Calculated properties

rev-vdW-DF2 gives CH₃NHCH₂/Cu(111) a shortest bond from adsorbate C to surface Cu of 2.03 Å, a shortest bond from adsorbate N to surface Cu of 2.06 Å, a C-H bond length within the adsorbate of 1.10 Å, a C-N bond length within the adsorbate of 1.48 Å and a N-H bond length within the adsorbate of 1.03 Å.